First-principles data

Crystal  Case  Functional  Remark  Energy of the crystal that it was cut from relative to the bulk monoclinic (P21/c) phase [meV per cation]
Pca2_1 Hf₀.₅Zr₀.₅O₂ (011) slab in vacuum (8 cation layers)  P ∥ c, alt. Hf/Zr planes, F⁻ ads. on (+) face, O swapped for F on (−) face, 2 each per 37 Å²  LDA on r2SCAN+rVV10 geometries  not checked against measurements  43.3